Simulation summary

Formula; Space group; Method; Remark; Magnetic moment per atom [μ_B/atom]
CaSnNbN3; Cc; r2SCAN; -; 0.00
PmUSn3; P-4m2; r2SCAN; 4f moments left out; 0.00
Sr3WP4; R3c; r2SCAN; -; 0.00
CuSc3O5; Pm; r2SCAN; -; 0.00
Zn2AuSbO6; Ibca; r²SCAN+rVV10; -; 0.00
ScW2Ge; C2/m; r2SCAN; -; 0.00
γ-SeO2; Pmc21; r²SCAN+rVV10; -; 0.00
CuAl2O4; P4_2/mcm; r²SCAN+U; -; 0.00
IrSbTe4; Pca2_1; r²SCAN+rVV10; -; 0.00
BaSc2Sn3; P-3m1; r2SCAN; -; 0.00
YAu3S3; R-3c; r²SCAN+rVV10; -; 0.00
ordered BaTe0.2S0.8; P6_3/mmc; r²SCAN+rVV10; -; 0.00
perovskite BiCu3Fe4O12; -; r2SCAN; -; 0.70
ordered Ba0.375Sr0.125Ca0.5ReO3; Pmm2; HSE06; -; 0.00
NiAl3O5; Pmmm; r²SCAN+U; -; 0.00
Cu18Zn2O15; I4_1/a; r²SCAN+rVV10; -; 0.00